Simulation summary

Task: estimate the DFT-r2SCAN result for Sr2BiSbO6 (R-3, no. 148).
Answer: photon energy at which the absorption coefficient reaches 10 μm⁻¹ 3.413 eV, reflectance at 589 nm 14.92 %, n at 589 nm 2.259, imaginary refractive index (589 nm) 0.000, n at 193 nm 2.053 and imaginary refractive index (193 nm) 0.867

Q: What does DFT-r2SCAN give for ordered Ti2MnRh2AuAl1.5Ga0.5 (Fmm2, no. 42) (-1.5% uniaxial strain parallel to [010])?
A: The V/N is 14.1 A^3/atom.

Q: What does r2SCAN+D3(BJ) give for ordered C2Se0.5S2.5 (Pc, no. 7) (at a pressure of 2 GPa)?
A: The V/N is 17.5 A^3/atom.

Q: What does rVV10 give for C8H4N2Se2 (P21/c, no. 14) (at a pressure of 1.5 GPa)?
A: The V/N is 11.4 A^3/atom.